{"compound": "BaSO3", "space_group": "P21/m", "method": "DD-r²SCANH", "computed VBM–CBM gap [eV]": 7.48}
{"compound": "Ag2Au2SnPbO4", "space_group": "C2", "system": "+1% biaxial strain in the (001) plane, other dimensions held", "method": "LAK", "computed VBM–CBM gap [eV]": 1.23}
{"compound": "rhombohedral Ga6AlP5As2", "space_group": "R3m", "method": "DFT-PBEsol", "remark": "doubtful", "average electron effective mass [m_e]": 0.14}
{"compound": "hexagonal MgAu5", "space_group": "P-62m", "method": "DFT-PBEsol", "lowest zone-center optical phonon frequency (negative if imaginary) [1/cm]": 54.87}
{"compound": "D023 Pd3In", "system": "-2% biaxial strain in the (100) plane", "method": "DFT-r2SCAN", "remark": "without LO-TO splitting", "top zone-centre optical mode [1/cm]": 212}
{"compound": "triclinic Zr2TaNb5S12", "space_group": "P1", "method": "LC-ωPBE", "computed VBM–CBM gap [eV]": 5.65}
{"compound": "NbW3", "space_group": "Fm-3m", "method": "WC", "near-Fermi-level density of states (DOS, window half-width ≈ 0.2 eV) [states/eV per atom]": 0.413, "average electron speed at the Fermi level [10⁵ m/s]": 8.021}
{"compound": "hexagonal Hf2SiO", "space_group": "P6_3/mmc", "system": "+1.5% biaxial strain in the (0001) plane, other dimensions held", "method": "DFT-PBEsol", "near-Fermi-level density of states (DOS, window half-width ≈ 0.2 eV) [states/eV per atom]": 0.310, "strain energy [meV atom⁻¹]": 7.302, "⟨σ∥⟩ (tension positive) [GPa]": 5.209}
{"compound": "Sr2PbO4-type Cd2SnO4", "system": "+3.6% shear strain between [001] and [010]", "method": "DFT (LDA)", "computed lowest direct bandgap [eV]": 0.543}
{"compound": "InGaS3", "space_group": "Cmc21", "system": "-1.5% biaxial strain in the (010) plane", "method": "rVV10", "strain energy [meV atom⁻¹]": 3.921, "⟨σ∥⟩ (tension positive) [GPa]": -1.837}
{"compound": "orthorhombic Ba2Bi3", "space_group": "Immm", "system": "+2% biaxial strain in the (001) plane, other dimensions held", "method": "MACE-MPA-0 (machine-learned potential)", "remark": "without LO-TO splitting", "top zone-centre optical mode [1/cm]": 89}
{"compound": "hexagonal Sc2SbSe", "space_group": "P-6m2", "method": "DFT (LDA)", "remark": "without LO-TO splitting", "top zone-centre optical mode [1/cm]": 277}